Computed values

MS-B86bl run on Ti₆Ir₇Al₁₆ [Fm-3m, No. 225], neutral antisite aluminum on the titanium sublattice (Al(Ti)), 29-atom supercell, referenced to the pure elements (remark: doubtful: it includes the strain energy of another functional's geometry) finished: formation energy = 0.1 eV
DFT (r2SCAN) run on RuIrPd(11-20) slab [P3m1, No. 156], 6.8 Å thick finished: density of states within about 0.2 eV of the Fermi energy = 1.270 states/eV per atom
SevenNet-0+D3(BJ) (machine-learned potential) run on Ba₂Sr₂N₂FBr [P2/m, No. 10] finished: Voigt–Reuss–Hill shear modulus = 21.06 GPa, Hill Young's modulus EH = 55.08 GPa, ω_max(Γ) of the simulation cell = 358.9 1/cm, Poisson's ratio νH in the Hill approximation = 0.308, speed of sound (longitudinal, polycrystalline) = 3.904 km/s, polycrystalline transverse sound velocity = 2.058 km/s
DFT-PBEsol run on AlIn₂GaPAs₃ [Cm, No. 8] (remark: doubtful: the gap is so narrow that the bands may be inverted) finished: electron effective mass m* = 0.04 m_e